Calculated properties

compound  system  functional  d_min(C_ads-Ge_surf) [Å]  largest adsorption-induced change in C-C bond length [Å]  largest S-C bond length change upon adsorption [Å]
thiophene adsorbed on bare Ge(100), with buckled dimers (p(2×2))  molecular adsorbate, areal density 0.78 nm⁻²  r²SCAN+rVV10  2.05  0.117  0.110